Computed values

Q: What does rev-vdW-DF2 give for the reaction Ni(iPr-dad)2(g) + 25/2 O2(g) → Ni(s) + 12 CO2(g) + 4 HCN(g) + 13 H2(g) + H2O(g) (iPr-dad: 1,4-diisopropyl-1,4-diazabutadiene) (remark: this method missed its lab check, putting depositions too far uphill)?
A: The ΔE_elec of reaction is -39.74 eV, the thermodynamic driving force as ΔG of reaction at 200 °C, each gas at 1 bar is -52.68 eV, the thermodynamic driving force as ΔG of reaction at 300 °C, each gas at 1 bar is -54.84 eV and the thermodynamic driving force as ΔG of reaction at 400 °C, each gas at 1 bar is -57.04 eV.